beta-LaSc₃(BO₃)₄ (R32, #155) by DFT (r2SCAN) => mass per unit volume 3.80 g/cm³, signed distance to the hull of all other phases (positive above) -6 meV per atom, cohesive energy 7.04 eV/atom; vs experiment: LaSc3(BO3)4 (monoclinic, C2/c): density 3.8 g/cm³ (single crystal, undoped)
ScV2Al4 (I4/mmm) by DFT (r2SCAN) => mass per unit volume 3.73 g/cm³, cohesive energy 4.41 eV/atom, Fermi-level density of states 0.36 per eV per atom
MgCN₂ (R3̄m, #166) by r2SCAN+rVV10 => mass per unit volume 2.48 g/cm³, signed distance to the hull of all other phases (positive above) -324 meV per atom, cohesive energy 5.57 eV/atom
CaPtP (P6̄m2, #187) by DFT (r2SCAN) => mass per unit volume 7.40 g/cm³, signed distance to the hull of all other phases (positive above) 23 meV per atom, cohesive energy 4.98 eV/atom, Fermi-level density of states 0.39 per eV per atom